Calculations on Sb-121 Moessbauer spectrometry of TmMo2SbO9 [C2/c] with r²SCAN yield a chemical isomer shift of antimony with respect to InSb of -3.78 mm/s, an electric quadrupole interaction parameter eQV_zz for antimony of 17.44 mm/s, an electric field gradient Vzz at Sb of -39.8 ×10²¹ V/m² and an EFG asymmetry parameter η at the Sb site of 0.07.
Calculations on RbGaSbH [P3m1] with r2SCAN+rVV10 yield a conduction-band effective mass of 0.09 m0.
With r²SCAN, we obtain for LuAgSi [P-62m] a plasma energy ħω_p of 1.56 eV, a Fermi velocity vF (rms) of 3.73 ×10⁵ m/s, a product of electrical resistivity ρ and carrier mean free path λ of 80.1 ×10⁻¹⁶ Ω m², a plasma frequency along the direction where it is lowest of 1.25 eV, a highest plasma frequency ωp in any direction of 2.03 eV and a figure of merit ρλ along the optimal transport axis of 54.3 ×10⁻¹⁶ Ω m².
Calculations on SiAs2 [Pnma] with HSE yield a computed smallest direct band-gap energy Eg,dir of 1.28 eV and a computed band gap with SOC of 1.13 eV.
With r2SCAN+rVV10 shifted to the HSE06 gap, we obtain for BaLaAs2S6 [P21/c] a long-wavelength refractive index of 2.59, a clamped-ion dielectric permittivity ε(∞) of 6.72, a refractive index at a wavelength of 589 nm of 2.79, a long-wavelength refractive-index anisotropy of 0.180, a birefringence Δn at 589 nm of 0.223 and a lowest photon energy with direct absorption coefficient α_dir ≥ 1 μm⁻¹ of 2.92 eV.
Calculations on K2TlCdBr6 [P21/c] with r2SCAN+rVV10 yield a cadmium 4d band centre (filled states only, Fermi level at zero) of -8.24 eV, a 4p orbital population per Br atom (occupied states) of 5.6 and a bromine 4p band centre (filled states only, Fermi level at zero) of -2.31 eV.
Calculations on strontium hafnium sulfide [C2/m] with r²SCAN yield a stiffness matrix element C11 of 82.4 GPa, a stiffness matrix element C12 of 29.0 GPa, a stiffness matrix element C13 of 38.7 GPa, a stiffness matrix element C22 of 134 GPa, a stiffness matrix element C23 of 28.9 GPa and a stiffness matrix element C33 of 76.2 GPa.
With r²SCAN, we obtain for MgAu3In [Cm] a L* of 90, a CIE a* of -1, a yellowness (b*) of 2 and a C*ab of 3.
With r2SCAN shifted to the HSE06 gap, we obtain for La2HfN2Se2 [I4/mmm] an ordinary refractive index at 589 nm of 3.04 and an index of refraction for c-polarized light (589 nm) of 3.18.
Calculations on La6HfO12 [R-3] with r²SCAN yield an electric field gradient Vzz at La of 8.36 ×10²¹ V/m², an EFG asymmetry parameter η at the La site of 0.52, a magnitude of CQ(La) of 41.6 MHz, a position of the highest-frequency peak in the lanthanum NQR spectrum of 8.68 MHz, an electric field gradient Vzz at Hf of 26.6 ×10²¹ V/m² and an EFG asymmetry parameter η at the Hf site of 0.00.
Calculations on Rb2S2O3·H2O [C2/m] with r²SCAN yield a V/N of 16.5 Å3/atom.
Calculations on Pd8InBi2 [Immm] with r²SCAN yield an average QTAIM charge of Pd of -0.25 e, an average QTAIM charge of In of 0.83 e and an average QTAIM charge of Bi of 0.59 e.
Calculations on RuSb2O6 [P42/mnm] with r²SCAN yield an electric field gradient Vzz at Ru of -5.12 ×10²¹ V/m², an EFG asymmetry parameter η at the Ru site of 0.17, a magnitude of CQ(Ru) of 56.9 MHz, a position of the highest-frequency peak in the ruthenium NQR spectrum of 17.0 MHz, an electric field gradient Vzz at Sb of -3.99 ×10²¹ V/m² and an EFG asymmetry parameter η at the Sb site of 0.89.
Calculations on Hf3Ru4Ga [R-3m] with r²SCAN yield a G-modulus of 96.5 GPa, a Young's modulus of 251 GPa, a Poisson's ratio of 0.30, a theoretical density of 13.1 g/cm3, a bulk modulus B of 212 GPa and a universal elastic anisotropy index of 0.09.
With r2SCAN+rVV10, we obtain for C14H18Cl2N6O6 [P-1] a computed smallest direct band-gap energy Eg,dir of 3.59 eV.
With r²SCAN, we obtain for K2U2MoO10 [P21/c] an electric field gradient Vzz at Mo of 4.93 ×10²¹ V/m², an EFG asymmetry parameter η at the Mo site of 0.66, a magnitude of CQ(Mo) of 2.62 MHz and a position of the highest-frequency peak in the molybdenum NQR spectrum of 0.734 MHz.
Calculations on CaAuIn2 [Cmcm] with r²SCAN yield a density of states at the Fermi level with spin-orbit coupling of 0.28 per eV per atom.
Calculations on YbCrMnP2 [I-4m2] with r²SCAN yield an electronic DOS at the Fermi energy of 0.66 per eV per atom.
With r²SCAN, we obtain for LiCuSbO4 [Imma] a magnetic moment of 0.14 μB per atom.
Calculations on barium metasilicate [C2/c] with r²SCAN yield a stiffness matrix element C44 of 41.1 GPa, a stiffness matrix element C55 of 43.8 GPa, a stiffness matrix element C66 of 31.4 GPa, a stiffness matrix element C15 of 3.3 GPa, a stiffness matrix element C25 of -3.2 GPa and a stiffness matrix element C35 of 4.7 GPa.
With r2SCAN+rVV10, we obtain for CuSbS3 [R-3] a conduction-band effective mass of 0.14 m0.
Calculations on Ir-193 Moessbauer spectrometry of Ca2CoIr3 [R-3m] with r²SCAN yield a chemical isomer shift of Ir relative to iridium metal of 1.46 mm/s.
With HSE, we obtain for SrBiBS4 [P21/m] a computed smallest direct band-gap energy Eg,dir of 2.58 eV, a computed band gap with SOC of 2.02 eV and a computed spin-orbit-corrected direct band-gap energy of 2.15 eV.
With r²SCAN, we obtain for BaSrZn4 [Imm2] an ε′(633 nm) of -3.2 and an imaginary part of the relative permittivity at 633 nm of 21.